Crystal; System; Theory; Remark; Result
dried amorphous SiO2, with strained, exposed Si and 1.4 free OH per nm²; "O atom (bonded to H and C; donating an H bond to O) of intact adsorbed acetic acid, coverage 0.69 per nm²"; r²SCAN ΔSCF on r²SCAN+rVV10 geometries; "its lab check passed, but had no case like this; one small patch, and a learned potential made the glass; the surface is metastable, as it has a lower form; at best metastable, as a reacted form is lower"; "O 1s XPS binding energy referred to the vacuum level of the surface before adsorption and calibrated to a single measured peak 540.34 eV; O 1s core-level shift with respect to the substrate line 2.18 eV; O 1s CLS in the initial-state approximation, relative to the substrate peak 2.07 eV; O 1s final-state shift vs. the substrate line 0.11 eV"
bare monoclinic HfO2(-111); -; r²SCAN ΔSCF on r²SCAN+rVV10 geometries; its lab check passed, but had no case like this; O 1s core-level binding energy of an interior atom about 4 Å below the surface (relative to vacuum, calibrated against one experimental peak) 535.48 eV
amorphous Al2O3 with 7.2 OH per nm²; "O atom (in CH3O3S; bonded to S, and to Al of the surface) of reacted MeSO3H (split into CH3O3S (on Al) and H (on O)), coverage 0.90 per nm²"; HSE06 ΔSCF on r²SCAN+rVV10 geometries; "its lab check passed, but had no case like this; one small patch, and a learned potential made the glass; the surface is metastable, as it has a lower form; other products may be lower"; "O 1s XPS binding energy referred to the vacuum level of the surface before adsorption and calibrated to a single measured peak 537.75 eV; O 1s core-level shift with respect to the substrate line 1.76 eV"
clean NiAl(110) slab; "O atom (in OH; bonded to H, and to Al and Ni of the surface; donating an H bond to O) of reacted acetic acid (split into C2H3O (on Al and Ni) and OH (on Al and Ni)), coverage = 1.08/nm2"; PBEsol ΔSCF on r²SCAN+rVV10 geometries; "its lab check passed, but had no case like this; other products may be lower"; Fermi-referenced O 1s XPS binding energy calibrated to a single measured peak 531.39 eV
hydroxylated monoclinic ZrO2(001), with 7.5 bridging OH per nm²; "surface O atom (bonded to H and 2 Zr; level with the surface's top heavy atom; one of 4 alike)"; PBEsol ΔSCF on r²SCAN+rVV10 geometries; its lab check passed, but had no case like this; "vacuum-referenced O 1s core-level binding energy calibrated against one experimental peak 536.27 eV; O 1s core-level shift with respect to the substrate line 1.13 eV"
bare Ru(0001) slab; "O atom (in C4O4W; bonded to C; one of 2 alike) of the adsorbed product of the step W(CO)5* → W(CO)4* + CO* (earlier: W(CO)6 dissociates at its bond to CO), coverage = 0.99/nm2"; PBEsol ΔSCF on r²SCAN+rVV10 geometries; "its lab check passed, but had no case like this; the product may have lower forms; a charge-transfer final state, so the main line may lie higher"; Fermi-referenced O 1s XPS binding energy calibrated to a single measured peak 532.20 eV
Si(100)-(2×1), with one OH and one H on each dimer, and every OH on the same side of the row; O atom (bonded to 2 Si of the surface) of reacted RuO4 (split into O2Ru (on Si) and 2 × O (on Si)), coverage 0.85 per nm²; PBEsol ΔSCF on r²SCAN+rVV10 geometries; "its lab check passed, but had no case like this; other products may be lower"; O 1s XPS binding energy referred to the vacuum level of the surface before adsorption and calibrated to a single measured peak 535.63 eV